We ran GGA-PBEsol on tetragonal RhPtIrAl3 in P4mm and found that its density of states N(E) averaged over approximately EF ± 0.2 eV is 0.233 states/eV per atom, its modulus of rigidity (Hill average) is 88.63 GPa, its Hill-averaged Young's modulus is 234.3 GPa, its elastic tensor component C11 is 371.5 GPa, its elastic tensor component C12 is 114.4 GPa and its elastic tensor component C13 is 189.0 GPa.

When trigonal MoSSe in P3m1 is calculated with rVV10, the heat of formation is -0.77 eV/atom.

We ran MS-PBEl on trigonal CsRb3K2As2 in P3m1 (+2% strain along [0001], no Poisson relaxation) and found that its calculated minimum direct band gap is 0.505 eV.

We ran r²SCAN on NaCuAl2Se4 in I-4 and found that its average electron effective mass is 0.19 m0.